With r2SCAN+rVV10 with HSE06 band edges, we obtain for TaN(10-11) [P-6m2]/CdSiAs2(110) (remark: this method failed a lab check: a barrier's change between two metals on one substrate) an electron barrier of 0.839 eV and a hole barrier of 0.615 eV.
With r2SCAN+rVV10 with HSE06 band edges, we obtain for Fm-3m Au(111) on F-43m BeSe(110) (remark: this method failed a lab check: a barrier's change between two metals on one substrate) an electron barrier of 1.85 eV and a hole barrier of 1.49 eV.
Calculations on InSe(0001) [P63/mmc] on top of cubic BN(110) with r2SCAN+rVV10 yield a work of separation of 0.339 J/m², a shortest distance across of 3.17 Å and an interface dipole of -0.148 eV.
With r²SCAN, we obtain for orthorhombic BaCuScTe3 [No. 63] a shear modulus of 23 GPa and a Young's modulus of 59 GPa.
Calculations on NdS2(100) on top of tetragonal ZrO2(001) with r2SCAN+rVV10 yield a work of separation of 1.07 J/m², a shortest distance across of 2.25 Å and an interface dipole of -0.0668 eV.
Calculations on chalcopyrite BeSnAs2 (001) with r2SCAN+rVV10 yield a surface energy of 1.08 J/m².
Calculations on Ca2SnO4(101) grown on CdO(100) with r2SCAN+rVV10 with HSE06 band edges yield a valence offset (film less substrate) of -0.807 eV and a conduction offset (film less substrate) of 2.79 eV.
With r2SCAN+rVV10, we obtain for ThGe(100) on top of Cr3Si(100) a work of separation of 3.77 J/m², a shortest distance across of 2.63 Å and a contact potential of -0.146 eV.
With r2SCAN+rVV10 with HSE06 band edges, we obtain for TiB2(0001)/Cs2GeF6(111) (remark: this method failed a lab check: a barrier's change between two metals on one substrate) an electron barrier of 0.659 eV and a hole barrier of 8.13 eV.
With r2SCAN+rVV10 with HSE06 band edges, we obtain for SrBi2O4(100) grown on Cu2O(110) a valence offset (film less substrate) of -1.77 eV and a conduction offset (film less substrate) of -0.185 eV.
Calculations on AuGa2 on AlGaAs2(001) with r2SCAN with HSE06 band edges (remark: this method failed a lab check: a barrier's change between two contacts on one III–V crystal; this method failed a lab check: a barrier's change between two nitrides or other such compounds on Si or Ge) yield an electron barrier of 1.11 eV and a hole barrier of 0.628 eV.
With r²SCAN, we obtain for HfSi2 on InGaP2(110) an interface energy of 0.794 J/m².
Calculations on NbIr3(111) on top of MgB9N(0001) with r2SCAN+rVV10 yield a shortest distance across of 2.23 Å and an interface dipole of 0.966 eV.
With r2SCAN+rVV10, we obtain for Pt(111) on top of Mo2C(111), fit 2 a work of separation of 4.65 J/m², a shortest distance across of 2.09 Å and a contact potential of 1.75 eV.
With r2SCAN+rVV10 with HSE06 band edges, we obtain for HfSe3(001) grown on cubic ZnS(100), fit 2 a valence offset (film less substrate) of 0.140 eV and a conduction offset (film less substrate) of -2.44 eV.
With r²SCAN, we obtain for WC-type zirconium monotelluride a formation energy of -1.04 eV per atom.
With r2SCAN+rVV10 with HSE06 band edges, we obtain for Ta(110)/SrHfO3(001) (remark: this method failed a lab check: a barrier's change between two metals on one substrate) an electron barrier of 1.38 eV and a hole barrier of 4.37 eV.
Calculations on Ba3P14(010) grown on SnO2(100), fit 2 with r2SCAN+rVV10 with HSE06 band edges yield a valence offset (film less substrate) of 2.41 eV and a conduction offset (film less substrate) of 1.99 eV.
With r2SCAN+rVV10, we obtain for MgSe(100) on top of InGaP2(100) [zincblende (110)] a work of separation of 0.736 J/m², a shortest distance across of 2.63 Å and an interface dipole of -0.827 eV.
With r2SCAN+rVV10, we obtain for KBr(110) on top of BaO(100) a work of separation of 0.318 J/m², a shortest distance across of 2.83 Å and an interface dipole of 0.583 eV.
Calculations on BaHBr(001) on top of PbSe(100) with r2SCAN+rVV10 yield a work of separation of 0.403 J/m², a shortest distance across of 3.14 Å and an interface dipole of 0.192 eV.
Calculations on Si0.75Ge0.25/Si0.5Ge0.5 on Si0.25Ge0.75(001) with HSE06 with spin–orbit coupling yield an electron barrier from the first layer into the second of 0.240 eV, a hole barrier from the first layer into the second of -0.118 eV, a theoretical first layer's gap of 0.704 eV and a theoretical second layer's gap of 0.826 eV.
Calculations on ScSe(100)/CaCl2(110) with r2SCAN+rVV10 with HSE06 band edges (remark: this method failed a lab check: a barrier's change between two metals on one substrate) yield an electron barrier of 1.53 eV and a hole barrier of 5.52 eV.
With HSE06 with spin–orbit coupling, we obtain for the junction between CdSTe (25% Te) and In0.5Al0.1875Ga0.3125As0.5625P0.4375, pseudomorphic on InP(110) (remark: this method failed a lab check: barrier for electrons) an electron barrier from the first layer into the second of 0.216 eV.